crystal  case  functional  computed Kane energy parameter of the lowest vertical band-to-band transition [eV]
K2NiF4-type Ba2PbO4  gap: HSE06, wavelength: 589, thickness: 500  DFT-r2SCAN  0.78